Simulation summary

Crystal, System, Functional, Remark, Result
cuprite Cu2O, chromium atom occupying a copper lattice site (Cr_{Cu}), r2SCAN, -, "closest chromium–oxygen distance, charge state +1 1.94 angstrom; distance of the Cr atom from the lattice site, charge +1 0.00 angstrom; closest chromium–oxygen distance, charge state 0 1.95 angstrom; distance of the Cr atom from the lattice site, charge 0 0.00 angstrom"
"hydroxylated monoclinic HfO2(-111), with 2.3 terminal OH, 2.3 bridging OH and 2.3 H2O per nm²", "band of the bend of OH bonded to two Hf (the higher in wavenumber of 2 such; 3 modes per cell), 1.3 nm² cell", rev-vdW-DF2, such values missed their lab check in r2SCAN+rVV10, intensity-weighted mean harmonic frequency 923 cm-1
N on O's site in amorphous In-Zn oxide (In:Zn = 5:1), "at an O site originally bonded to In at 2.08 Å, In at 2.13 Å, In at 2.17 Å, In at 2.27 Å", HSE06 (relaxed in HSE06), "a learned potential made the glass; not checked against measurements, and a related check on crystals missed; one site in one model", effective correlation energy U -0.35 eV
β-Ga2O3 (-203) twin boundary, -, r2SCAN, may depend on the cell's size, nearest-neighbour Ga–Ga distance 2.94 angstrom; shortest Ga···O contact 1.80 angstrom; nearest-neighbour O–O distance 2.47 angstrom
"single Rh adatom at an Bi-substituted A-type step of Rh(111), with every second edge atom replaced by Bi", -, transition-state theory on r2SCAN+rVV10 with PBEsol's prefactor, "this method missed its lab check on barriers; the adatom is metastable, as it's lower once it enters or rearranges the surface; the slab's magnetism may be an artefact; the added element's arrangement is assumed", Γ_hop per path for step descent at 25 °C 1.9e-11 s⁻¹; Γ_hop per path for step descent at 100 °C 8e-07 s⁻¹; Γ_hop per path for step descent at 250 °C 0.15 s⁻¹; Γ_hop per path for step descent at 400 °C 120 s⁻¹
diamond cubic Si, "complex of a substitutional sulfur atom and a substitutional boron atom (S_{Si}–B_{Si}), q = +1, C3v", RPBE at r2SCAN's lattice, -, "⟨d(B–Si)⟩ (defect B, 3 neighbors, 64-site cell, 1 k-point) 2.042 angstrom; ⟨d(S–Si)⟩ (defect S, 3 neighbors, 64-site cell, 1 k-point) 2.343 angstrom"
AlHMe2 adsorbed on amorphous Al2O3 with 7.2 OH per nm², "coverage 0.90 per nm², intact", r2SCAN+rVV10, "one small patch, and a learned potential made the glass; the surface is metastable, as it has a lower form; a bond of the surface opens", adsorption-induced deformation energy of the surface 0.32 eV; ΔE_def of the adsorbate 0.43 eV; adsorbate-surface interaction energy relative to the deformed fragments -2.89 eV; nonlocal correlation contribution to the adsorption energy (dispersion) -0.32 eV
O vacancy with added NH near the interface of amorphous HfO2 on amorphous In3GaZn2O8, "0.5 Å deep in a-In3GaZn2O8, measured from interface 1", HSE06, one site in one model; the passivant doesn't stay bonded at the defect, net spin magnetic moment in charge state +2 0.00 μB
"InGaZnO4 (amorphous, quench rate = 270 K/ps)", "O atom (bonded to 2 Ga and 1 Zn; 3.16 Å from the defect) at an O vacancy (charge 0; the missing O was bonded to 1 In and 3 Zn; nearest metals In at 1.4 Å, Zn at 1.7 Å, Zn at 2.1 Å, Zn at 2.4 Å and Ga at 3.7 Å)", r2SCAN, "such values missed their lab check; a learned potential made the glass; the sign means little, as η is near 1", ¹⁷O C_Q -2.43 MHz; electric field gradient asymmetry parameter 0.92
interstitial N at the metastable form of the coincidence interface of Si-terminated NiSi2(111) with N-terminated TiN(111), "one solute atom per 0.88 nm², matched at 7:12 surface cells, rotated by 10.9°, TiN strained by -2.8% and -2.8%", PBEsol, "the same calculation in r2SCAN missed its lab check; an idealized interface, with no sites tried inside the TiN; the clean interface may be only metastable; the conductor would break within itself first; the fracture surfaces are metastable", "effect of solute on work of separation, per solute atom, Rice-Wang (positive = cohesion-enhancing, negative = embrittling), NiSi2-side fracture surface carrying the solute -0.33 eV"
conversion of [RuO(OH)4] to [RuO2F(OH)(H2O)] in water with uptake of HF and release of H2O, -, r2SCAN-D4/SMD//B3LYP-D4 with no outer waters, "not checked against measurements, and ωB97M-V/SMD's mean absolute error on binding constants is 8.1 log units", log10 equilibrium constant (25 °C) -1.6
SiFI3 surface species on a TaSi2(10-12) slab with silicon termination, -, optB88-vdW//rev-vdW-DF2, the same calculation in rev-vdW-DF2 missed its lab check on binding energies, Gibbs free energy change on adsorption (harmonic) at 200 °C and 10 Pa 0.58 eV; Gibbs free energy change on adsorption (harmonic) at 300 °C and 10 Pa 0.85 eV; Gibbs free energy change on adsorption (harmonic) at 400 °C and 10 Pa 1.11 eV
clean α-quartz SiO2(0001) with its dangling bonds closed by Si-O-Si linkages, "reaction BCl3 → BCl2* + Cl* (dissociative adsorption), simulation cell of area 1.44 nm²", r2SCAN+rVV10, -, TS bond length of the new B-O bond 1.36 angstrom; TS bond length of the new Cl-Si bond 2.08 angstrom; TS bond length of the scissile B-Cl bond 2.71 angstrom; TS bond length of the scissile O-Si bond 2.61 angstrom
bare Cu(111), "reaction HfCp2Cl2 → Hf(C5H5)Cl2* + C5H5* (HfCp2Cl2 = dichlorobis(cyclopentadienyl)hafnium), 0.88 nm² cell, gas at 10 Pa", transition-state theory on rev-vdW-DF2//r2SCAN+rVV10, "this method missed its lab check on sticking probabilities; a higher saddle may lie on the way; crowded by its periodic images; the product can fall back, so it assumes a further step that takes 1 s; the saddle covers only part of the step", "log10 of the net turnover frequency in s⁻¹ at 150 °C, neglecting competing reactions -6.1; log10 of the net turnover frequency in s⁻¹ at 250 °C, neglecting competing reactions -7.4; log10 of the net turnover frequency in s⁻¹ at 350 °C, neglecting competing reactions -8.3; log10 of the net turnover frequency in s⁻¹ at 450 °C, neglecting competing reactions -8.9"
"copper interstitial in amorphous hydrogenated silicon, 10 at.% hydrogen", mean over the most stable site of each cell, r2SCAN+rVV10 on r2SCAN geometries, not checked against measurements; a learned potential made the glass; charge or spin leaves the guest in some cells, (1+/0) CTL above the VBM 0.63 eV; acceptor ionization energy (0/1−) 0.78 eV
"gaseous Co(C8H12)(C9H7) (C8H12 has SMILES CC1=C(C)C(C)=C1C, C9H7 has SMILES c1cc[c-]2cccc2c1)", "from the crystal with space group P21, 2 formula units per primitive cell", r2SCAN on an unrelaxed geometry taken from a crystal, -, energy of the S = 1 state relative to the S = 0 state 176 kJ/mol; energy of the S = 2 state relative to the S = 0 state 406 kJ/mol
gas-phase reaction Si(OCH3)3(CH2CH2CH3) + Si(O)(OSiH3)3 → Si(OCH3)3(CH2CH2CH2) + Si(OH)(OSiH3)3, "second reactant: a molecular model of a non-bridging oxygen, which is an Si-O radical; surface modeled: silica", PW6B95-D3(BJ)//ωB97X-D3(BJ), not checked against measurements, 298 K activation enthalpy for the doublet channel measured from the separated-reactant asymptote -37.7 kJ/mol
pair of neutral He and Na atoms in vacuum, "lowest state found, impact parameter b = 0, vs. E_cm", scalar-relativistic ωB97M-V, not checked against measurements, turning-point distance for a collision energy of 1 eV 1.590 angstrom; turning-point distance for a collision energy of 3 eV 1.293 angstrom; turning-point distance for a collision energy of 10 eV 1.008 angstrom; turning-point distance for a collision energy of 30 eV 0.754 angstrom; turning-point distance for a collision energy of 100 eV 0.4535 angstrom; turning-point distance for a collision energy of 300 eV 0.2724 angstrom
binding of H4SiO4 to [TiO(OH)4]²⁻ in water to give [Ti(H3SiO4)(OH)5]²⁻, "ligand, in any protonation state: silicate", PBE0-D3(BJ)/SMD//B3LYP-D4 with 12 explicit outer waters, "not checked against measurements, and ωB97M-V/SMD's mean absolute error on binding constants is 1.8 log units", log10 equilibrium constant (25 °C) 3.2
[Ga(C2H3O2)(OH)(H2O)4]⁺ in aqueous solution, "octahedral, singlet, ligand bound by 1 carboxyl O; ligand, in any protonation state: acetate", ωB97M-V/SMD//B3LYP-D4 with 12 explicit outer waters, -, total intrinsic atomic orbital (IAO) charge on the outer waters 0.38 e
reaction [Fe(C2H5NO2)(OH)(H2O)4]²⁺ ⇌ [Fe(C2H4NO2)(OH)(H2O)3]⁺ + H2O + H⁺ in aqueous solution, "ligand, in any protonation state: glycinate", ωB97M-V/SMD//B3LYP-D4 with 12 explicit outer waters, this method missed its lab check; the method's mean absolute error on like measurements is 1.6 log units, pKa value at 25 °C 1.8; standard molar Gibbs energy of reaction at 25 °C 10.0 kJ/mol
vacuum-separated ZrO2 (010) slab containing 8 cation planes and constructed from the non-centrosymmetric orthorhombic structure (space group Pca2_1), "uncapped clean surfaces, c-axis polar", HSE06 on r2SCAN+rVV10 geometries, this method missed its lab check; the k-mesh can miss a band edge, ionization energy from the bulk VBM averaged over both surfaces 8.36 eV
gaseous NbHCl4, -, PBE0-D3(BJ), -, "R(Nb-H), central atom-ligand 1.706 angstrom; shortest centre–ligand Nb–Cl bond length 2.258 angstrom; maximum Nb-Cl distance between the central atom and its ligands 2.289 angstrom; IAO charge on the central Nb 1.17 e; QTAIM atomic charge q(Nb) at the central atom 2.28 e"
amorphous TiO2 with 4.1×10¹⁴ OH/cm², "reaction O-H* + TiCl4 → O-TiCl3* + HCl, 10 Pa gas pressure, 1.46 nm² cell", transition-state theory on r2SCAN+rVV10, this method missed its lab check on sticking probabilities; a higher saddle may lie on the way; one patch of a glass that a learned potential made; the adsorbed molecule has a nearly broken bond, Arrhenius activation energy of the reaction from the adsorbed state at 250 °C 0.35 eV; log10 of the attempt frequency for reaction from the adsorbed state in s⁻¹ at 250 °C 13.1; log10 of the rate constant from the adsorbed state in s⁻¹ at 250 °C 9.7